hydroxylated m-ZrO₂(1̄11) slab carrying 4.5 bridging OH per nm², acetic acid adsorbed, 1.33 nm² cell by ωB97M-V//r²SCAN+rVV10 (remark: not checked against measurements; includes a rearrangement of the surface) → adsorption energy of the intact molecule, negative when bound -1.49 eV
Cl-terminated Si(001)-(2×1) with one subsurface P atom directly below the reaction site, reaction SiCl2(g) + Cl* → SiCl3* (insertion in a surface bond) at a surface Si atom, 2.36 nm² cell by HSE06-D3(BJ)//r²SCAN+rVV10 (remark: not checked against measurements; its electronic state is in doubt) → precursor-state adsorption energy before reaction (negative = bound) -0.41 eV, reaction energy ΔE, separated reactants → product -1.56 eV
Si₄O₅N₂/Si(001) stack, Si atom (bonded to 1 H at 1.47 Å and 3 Si at 2.33 to 2.34 Å; 1.0 Å into the Si from the interface) in a stack by r²SCAN ΔSCF on HSE06 geometries (remark: atoms' shifts narrowly missed their lab check; one small model of the interface; the frozen core made Si's shifts 12% too large in test molecules) → silicon 2p binding energy minus its average over the interior of the Si layer -0.06 eV
amorphous In-Ga-Zn oxide (In:Ga:Zn = 1:1:2), O atom (bonded to 2 In and 2 Zn; 3.56 Å from the defect) at interstitial H (charge -1; as H on metal; nearest metals Zn at 1.7 Å, In at 1.9 Å, Ga at 2.9 Å, Zn at 3.4 Å and Zn at 3.5 Å) by LAK on r²SCAN geometries (remark: such values missed their lab check; a learned potential made the glass; usually not the lowest form at this charge) → ¹⁷O quadrupolar coupling constant C_Q 1.53 MHz
gas-phase dissociation VMe2⁻ → VMe + CH3⁻ by ωB97M-V//ωB97X-D3(BJ) (remark: not checked against measurements) → dissociation energy at 0 K 2.98 eV
O₂* on Ir(111) by RPBE//rev-vdW-DF2 (remark: the same calculation in rev-vdW-DF2 missed its lab check on binding energies) → harmonic free energy of adsorption at 10 Pa and 200 °C 0.36 eV, harmonic free energy of adsorption at 10 Pa and 300 °C 0.61 eV, harmonic free energy of adsorption at 10 Pa and 400 °C 0.86 eV
AlN [No. 186], wurtzite structure, in compression along [2-1-10], other stresses relaxed by DFT-r2SCAN → true compressive stress at 0.8% compression 2.88 GPa, true compressive stress at 2% compression 7.36 GPa, true compressive stress at 4% compression 15.6 GPa, true compressive stress at 6% compression 24.6 GPa, true compressive stress at 8% compression 34.8 GPa, true compressive stress at 10% compression 46.0 GPa
a-In–Ga–Zn–O with cation ratio In:Ga:Zn = 2:1:3, In atom (neighbours O at 2.11, 2.15, 2.16 and 2.22 Å; nearest metal In at 3.02 Å; 3.68 Å from the defect) with the most spin in its sphere at an O vacancy holding one H (charge 0; as H on metal; the missing O was bonded to 3 In and 1 Zn; nearest metals In at 2.0 Å, In at 2.1 Å, Zn at 2.4 Å, Zn at 3.2 Å and Zn at 3.2 Å) by HSE06 on r²SCAN geometries (remark: not checked against measurements; a learned potential made the glass; it may ionize in a larger cell; this method's Ga and In couplings were 30 to 70% too small in two measured radicals; the isotropic part lacks core polarization; this form is never the stable one in HSE06) → ¹¹⁵In hyperfine tensor average (Axx + Ayy + Azz)/3 3328 MHz, principal ¹¹⁵In hyperfine coupling constant of least magnitude 3269 MHz, ¹¹⁵In A-tensor principal value (middle by absolute value) 3271 MHz, ¹¹⁵In HFCC (largest-magnitude principal component) 3445 MHz
isolated neutral Mg–Pt diatomic system, lowest electronic state found by scalar-relativistic r²SCAN → E(HOMO) at a distance of 1.2 Å -4.19 eV, E(HOMO) at a distance of 1.3 Å -4.28 eV, E(HOMO) at a distance of 1.4 Å -4.48 eV, E(HOMO) at a distance of 1.5 Å -4.82 eV, E(HOMO) at a distance of 1.6 Å -4.88 eV, E(HOMO) at a distance of 1.8 Å -4.36 eV
activated complex of the gas-phase reaction in which Si₂H₆ silylates SiH₂I₂ to yield SiH₃SiHI₂ and SiH₄, singlet path by ωB97X-D3(BJ) → bond-breaking Si···H distance 1.59 Å, Mayer bond order (MBO) of the Si–H bond being broken 0.54, breaking Si–Si bond length 2.54 Å, Mayer bond order of the scissile Si–Si bond 0.52, r_Si–Si (bond being formed) 2.63 Å, Si-Si Mayer bond order (forming bond) 0.47
C₂H₆NO₂⁺ = C₂H₅NO₂ + H⁺ in aqueous solution, ligand, in any protonation state: acetohydroxamate by ωB97M-V/SMD//B3LYP-D4 with 12 explicit outer waters plus a DLPNO-CCSD(T) correction found without them (remark: the method's mean absolute error on like measurements is 1.0 log units) → acid dissociation constant (pKa) at 25 °C -0.1
OH-terminated wz-CoO(0001), 5.7 bridge-bonded OH per nm², a model for cobalt's native oxide, MoF6 adsorbed, 1.40 nm² cell by transition-state theory on optB88-vdW//r²SCAN+rVV10 (remark: not checked against measurements; includes a rearrangement of the surface; this method nearly closes the oxide's gap) → Arrhenius parameter Ea of molecular desorption at 250 °C 2.76 eV, common logarithm of k_des in s⁻¹ for the molecularly adsorbed species leaving intact at 150 °C -15.7, common logarithm of k_des in s⁻¹ for the molecularly adsorbed species leaving intact at 250 °C -9.4, common logarithm of k_des in s⁻¹ for the molecularly adsorbed species leaving intact at 350 °C -5.1, common logarithm of k_des in s⁻¹ for the molecularly adsorbed species leaving intact at 450 °C -2.1
GaAs [No. 216], under a constant hydrostatic pressure of 4 GPa, in tension along [111], other stresses relaxed, stress and strain counted from the hydrostatic state by DFT-r2SCAN → true axial stress σt under 1% tensile strain 1.56 GPa, true axial stress σt under 2.5% tensile strain 3.85 GPa, true axial stress σt under 5% tensile strain 7.44 GPa, true axial stress σt under 7.5% tensile strain 10.6 GPa, true axial stress σt under 10% tensile strain 13.5 GPa, true axial stress σt under 12.5% tensile strain 15.7 GPa
Si-H-terminated α-cristobalite SiO₂(101) (4.9 groups/nm²), reaction SiMe3(NMe2) → SiMe3* + NMe2* (opening one of the surface's Si-O bonds; SiMe3(NMe2) = (dimethylamino)trimethylsilane), 1.63 nm² cell, gas at 10 Pa by transition-state theory on optB88-vdW//r²SCAN+rVV10 (remark: r2SCAN+rVV10 missed its lab check on sticking probabilities; the product can fall back, so it assumes a further step that takes 1 s; with estimated vibrations) → log10 of the site-normalized net reaction rate in s⁻¹ at 150 °C, with competing channels neglected -25.6, log10 of the site-normalized net reaction rate in s⁻¹ at 250 °C, with competing channels neglected -23.8, log10 of the site-normalized net reaction rate in s⁻¹ at 350 °C, with competing channels neglected -22.5, log10 of the site-normalized net reaction rate in s⁻¹ at 450 °C, with competing channels neglected -21.6
Ru(0001) (clean surface), reaction HfCl4 → HfCl3* + Cl* at a full inhibitor layer of aniline (bound by aniline → C6H6N* + ½ H2; 1.9 per nm²), 1.57 nm² cell, gas at 10 Pa by transition-state theory on optB88-vdW//r²SCAN+rVV10 (remark: not checked against measurements; with estimated vibrations) → Arrhenius activation energy for reaction from the adsorbed state (250 °C) 0.06 eV, log10(k/s⁻¹) from the adsorbed state at 250 °C 12.5, lg(k_rev/s⁻¹), T = 250 °C 10.6, log10(r_fwd / s⁻¹) per site at 250 °C, reverse reaction neglected 4.1
beta-Ga₂O₃ [No. 12], O–O defect pair (Oᵢ–Oᵢ), charge 0, on the O site with 3 Ga at 1.84 to 1.94 Å, atom: O with 1 O at 1.47 Å and 1 Ga at 1.89 Å, part of the defect by HSE06 ΔSCF on r²SCAN geometries (remark: such values missed their lab check) → ΔEB(O 1s) relative to the perfect-crystal O site average 1.38 eV
surface obtained from bare a-Al₂O₃ by exchanging 2.7 O per nm² for 2 Cl apiece, 1.11 nm² cell by r²SCAN+rVV10 (remark: a rebuilt layer, which a real surface needn't reach; one patch of a glass that a learned potential made) → HOMO level of the slab's upper half relative to vacuum -7.89 eV, E_CBM − E_vac for the slab's top half -3.56 eV
Si(100)-(2×1), with one H on each dimer atom, etch step H2O2(g) → H2O (near the surface, with no covalent bond to it) + O (on a further Si and a further Si), with the surface's Si-Si parted (the first reaction of H2O2 near the Si-Ge back bond of (*Ge)2(*SiH)SiH; Ge in place of two of the site's Si neighbours), 1.18 nm² cell by transition-state theory on HSE06-D3(BJ)//r²SCAN+rVV10 (remark: r2SCAN+rVV10 missed its lab check on barriers; another bond may react more easily) → log10 of the pseudo-first-order rate constant in s⁻¹ per free site, from the gas at 1 Torr and 25 °C -13.3, log10 of the pseudo-first-order rate constant in s⁻¹ per free site, from the gas at 1 Torr and 250 °C -6.7, log10 of the pseudo-first-order rate constant in s⁻¹ per free site, from the gas at 1 Torr and 600 °C -3.0, base-10 logarithm of the forward rate constant in s⁻¹ at 25 °C, with the adsorbed state as the initial state -7.0, base-10 logarithm of the forward rate constant in s⁻¹ at 250 °C, with the adsorbed state as the initial state 1.0, base-10 logarithm of the forward rate constant in s⁻¹ at 600 °C, with the adsorbed state as the initial state 5.3
isolated neutral Br–Hg diatomic system, lowest electronic state found, relative to the separate atoms by scalar-relativistic ωB97M-V (remark: not checked against measurements) → two-body interaction energy at 2.4 Å separation -0.829 eV
wurtzite AlN with 8.33% Y on the cation sublattice, (0001) film at -3% biaxial strain, one quasi-random Al44Y4N48 cell, single domain by r²SCAN+rVV10 (remark: not checked against measurements) → elastic stiffness C11 399 GPa, elastic stiffness C12 177 GPa, elastic stiffness C13 126 GPa, elastic stiffness C33 400 GPa, elastic stiffness C44 92 GPa
[CrO₂(O₂)(H₂O)] = [CrO₂(O₂)(OH)]⁻ + H⁺ in aqueous solution, ligand, in any protonation state: peroxide by LC-ωPBE-D3(BJ)/SMD//B3LYP-D4 with no outer waters and a literature proton hydration energy (remark: the same calculation in ωB97M-V/SMD missed its lab check; the method's mean absolute error on like measurements is 4.1 log units) → acid dissociation constant (pKa) at 25 °C -1.5
carbon-doped oxide (SiCOH) with two CH3 for every three Si (amorphous Si₂₇C₁₈O₄₅H₅₄ model), reaction Si-CH3 + H2O → Si-OH + CH4 of one molecule with one Si-CH3 bond, at one 1.83 Å bond picked as typical, with the attacked Si bonded to 3 O and 1 C, and the leaving C to 3 H and 1 Si at angles of 108°, 111° and 113° to the bond, in the product by r²SCAN+rVV10 (remark: the glass is a bond-switching model) → net charge on the attacked Si by Bader partitioning 3.26 e, Bader charge of the oxygen from the molecule -1.46 e
NiSi₂ (fluorite, C1), Σ11 (113)[11̄0] symmetric tilt GB, Ni on Si site, substituting on the most compressed Si site, one antisite atom per 0.72 nm² by DFT-r2SCAN (remark: not checked against measurements) → segregation energy relative to a substitutional site in bulk NiSi₂ (negative = favorable segregation) 0.52 eV
gas-phase dissociation SbH2(OMe) → SbH(OMe) + H by B2GP-PLYP-D3(BJ)//ωB97X-D3(BJ) (remark: not checked against measurements) → D_0 2.65 eV